ordered CdTe₀.₅S₀.₅ (Pna2₁)
functional: HSE06
calculated minimum direct band gap: 1.83 eV
calculated band gap in the presence of spin-orbit coupling: 1.66 eV